DFT results

dissociative ionization of gaseous InH$_2$(NH$_3$) to InH$_2$⁺ + NH$_3$ + 2e⁻ by electron impact was studied in PBE0-D3(BJ)//ωB97X-D3(BJ) (remark: not checked against measurements), where its thermochemical threshold energy at 0 K equals 7.30 eV.
gas-phase dissociative attachment (e + SnH$_2$(OH) → OH + SnH$_2$⁻) was studied in ωB97M-V//ωB97X-D3(BJ) (remark: not checked against measurements), where its thermochemical threshold energy at 0 K equals 1.58 eV.
Within r2SCAN-D4//ωB97X-D3(BJ), the electron-impact fragmentation of WCl$_5$(OH) gas into the cation WCl$_4$(OH)⁺ and the atomic anion Cl⁻ (remark: not checked against measurements) is found to have a thermochemical threshold energy at 0 K of 6.98 eV.
the gas-phase dissociative electron attachment e⁻ + Ru(allyl)(cod) → Ru(cod) + allyl⁻ (cod: 1,5-cyclooctadiene) was studied in ωB97M-V//ωB97X-D3(BJ) (remark: not checked against measurements), where its thermochemical threshold energy at 0 K equals 2.33 eV.
Within CCSD(T)//ωB97X-D3(BJ), the gas-phase ion-pair formation e⁻ + YH(NHMe)2 → YH(NHMe)⁻ + NHMe⁺ (rearranged) + e⁻ (remark: not checked against measurements) is found to have a thermochemical threshold energy at 0 K of 8.96 eV.
Within PBE0-D3(BJ)//ωB97X-D3(BJ), the gas-phase dissociative electron attachment e⁻ + IrCp(CO)2 → IrCp(CO)⁻ + CO (remark: not checked against measurements) is found to have a thermochemical threshold energy at 0 K of 1.54 eV.
the gas-phase dissociative electron attachment e⁻ + ReO(OMe) → ReO⁻ + OCH3 was studied in PBE0-D3(BJ)//ωB97X-D3(BJ) (remark: not checked against measurements), where its thermochemical threshold energy at 0 K equals 2.99 eV.
Within PBE0-D3(BJ)//ωB97X-D3(BJ), the gas-phase dissociative ionization e⁻ + ReMe3 → ReMe2 + CH3⁺ + 2 e⁻ (remark: not checked against measurements) is found to have a thermochemical threshold energy at 0 K of 12.67 eV.